crystal	symmetry	system	theory	cell volume per atom [Å³/atom]
Ag2In	P63/mmc, hexagonal	-	MACE-MPA-0 (machine-learned potential)	19.8
ordered Sn0.625Si0.375	P3m1, trigonal	+0.75% (0001) biaxial strain	MACE-MPA-0 (machine-learned potential)	29.7
YZnGaO4	R3m, rhombohedral	-1.6% (10-10) biaxial strain	DFT (PBEsol)	12.0
GaBNP	P3m1	at 0.5 GPa	rev-vdW-DF2	13.2